First-principles data

* clean (2×2) adatom-reconstructed Si(111) surface, with rest atoms, after uptake of 11.7 Cl atoms/nm², periodic surface cell, 1.53 nm² in area: RPBE//r2SCAN+rVV10 (remark: a rebuilt layer, which a real surface needn't reach; r2SCAN+rVV10 missed its lab check on level shifts) vacuum level shift relative to the unmodified surface, referenced to the electrostatic potential deep in the slab 1.03 eV